Task: estimate the r2SCAN+rVV10//rev-vdW-DF2 result for the dissociation of adsorbed CHNH into adsorbed CNH and H on Mo(321) (remark: the same calculation in rev-vdW-DF2 missed its lab check).
Answer: activation energy (Ea) relative to the adsorbed reactant state 0.60 eV

Task: estimate the r2SCAN+rVV10//rev-vdW-DF2 result for the dissociation of adsorbed CH3C(O)CHCCHC into adsorbed CH2C(O)CHCCHC and H on Ru(0001) (remark: the same calculation in rev-vdW-DF2 missed its lab check).
Answer: activation energy (Ea) relative to the adsorbed reactant state 0.40 eV